First-principles data

1. Y2CoRu3(10-11) surface (R-3m), terminated by a half-occupied layer of Ru, with Y beneath: r2SCAN moment within spheres of topmost atoms (Co) 1.77 μB
2. α-titanium nitride iodide (Pmmn), point defect Te_I: r2SCAN+rVV10 with HSE06 band edges (remark: further charges may be stable) transition level above valence band (+3/+2) 0.01 eV, transition level below conduction band (+3/+2) 0.54 eV, transition level above valence band (+2/+1) 0.20 eV, transition level below conduction band (+2/+1) 0.35 eV, transition level above valence band (+1/-1) 0.41 eV, transition level below conduction band (+1/-1) 0.14 eV
3. BaCaZnP2 (Cmc21), point defect Al_Zn: r2SCAN+rVV10 with HSE06 band edges transition level above valence band (+1/0) 1.18 eV, transition level below conduction band (+1/0) 0.02 eV
4. TlPbI2Cl (Cmcm): r2SCAN+rVV10 volume 37.0 Å³ per atom
5. BeGeN2(110) surface (Pna21), GeN-terminated, with GeN and BeN beneath: r2SCAN filled surface states above valence top 0.55 eV, empty surface states below conduction bottom 2.51 eV, tensile surface stress averaged over directions 1.5 N/m
6. ordered Mg0.5Cd0.5Te (P-4m2), point defect Te_Cd: r2SCAN+rVV10 with HSE06 band edges (remark: further charges may be stable) emission width at 300 K (hole capture at charge -2) 0.34 eV
7. MgO (Fm-3m), Ga on Mg's site next to a vacancy of O: HSE06 (remark: shallow levels aren't counted) highest stable charge 3 e, lowest stable charge -1 e
8. La3Pt4(11-20) surface (R-3), Pt-terminated, with La beneath: r2SCAN work function 3.13 eV
9. NaLiB2N2H10 (P-1), point defect P_N, site multiplicity 2, Wyckoff letter i, coordinates 0.11, 0.76, 0.14: HSE06 transition level above valence band (+2/0) 1.62 eV, transition level below conduction band (+2/0) 3.94 eV
10. Ba2NbWO6 (Fm-3m), (110) surface, ending in half a plane of O over Ba2NbWO2: r2SCAN+U filled surface states above valence top 0.15 eV, tensile surface stress averaged over directions 0.7 N/m
11. Sr10(PO4)6S(0001) surface (P-3), Sr-terminated, with 3 O beneath: r2SCAN tensile surface stress averaged over directions 0.4 N/m
12. Y2MoCrSi2C (Cm): r2SCAN formation energy -0.61 eV per atom
13. Pb0.25Sn0.75O (P4/nmm), chemically disordered alloy: r2SCAN+rVV10 mixing energy -11.6 meV/atom, interaction parameter -0.123 eV per shared site, density 7.27 g/cm³, volume above Vegard's law 0.7 %
14. ordered Cd0.25Zn0.75Se(001) surface (Amm2), terminated by a half-occupied layer of CdZn, with Se beneath and, on the other side, terminated by a half-occupied layer of CdZn, with 2 Se beneath: r2SCAN+rVV10 mean surface energy 0.67 J/m², mean tensile surface stress averaged over directions -0.1 N/m
15. Li2Mg2(SO4)3 (Pbcn), C on O's site, site 8d at 0.18 0.17 0.74, in the growth that favours it most: r2SCAN with HSE06 band edges (remark: further charges may be stable) formation energy with Fermi level at valence band top (charge +1) 1.62 eV, formation energy with Fermi level at valence band top (charge 0) 5.18 eV, formation energy with Fermi level at valence band top (charge -1) 9.76 eV, formation energy with Fermi level at valence band top (charge -2) 15.82 eV
16. fischesserite Ag3AuSe2, point defect F_Se: r2SCAN with HSE06 band edges transition level above valence band (+1/-1) 0.77 eV, transition level below conduction band (+1/-1) 0.12 eV